WMnNiAl in F-43m, no. 216, under +3% shear between [001] and [110] | PBEsol (remark: without LO-TO splitting) | ω_max(Γ): 347 cm-1
Sc3ZnO in P6_3/m, no. 176 | HSE06 | theoretical band-gap energy: 0.00 eV
ordered Ti3ZnAl0.5In1.5 in I4mm, no. 107 | r2SCAN | mean atomic volume: 17.2 Å^3/atom
BeCdSi2P4 in I-4, no. 82 | PET-OMAD-S (machine-learned potential) (remark: without LO-TO splitting) | ω_max(Γ): 537 cm-1
FeTaF6 in Fm-3m, -1% uniaxial strain along [001] | r2SCAN | density of states N(E) averaged over approximately EF ± 0.2 eV: 0.401 states/eV per atom | spin polarisation near the Fermi level: -100 % | largest on-site spin moment: 3.418 μ_B | strain-induced change in total energy: -18.43 meV per atom | uniaxial stress (+ tensile, − compressive): -0.777 GPa
HfMoS3Te in P3m1, at 1 GPa | MS-PBEl | density of states N(E) averaged over approximately EF ± 0.2 eV: 0.606 states/eV per atom
Zn6S2TeSe3 in P1, no. 1, uniaxially strained by +0.75% along [001] | r2SCAN | distance from tellurium to the furthest atom in its first coordination sphere: 2.608 Å | average lateral strain: -0.213 %
L12 NiPt3 in Pm-3m, no. 221 | PBEsol+DMFT | maximum dynamically screened moment of a d shell in the paramagnetic state: 0.499 μ_B | max. instantaneous d moment: 1.075 μ_B | QP mass enhancement: 1.768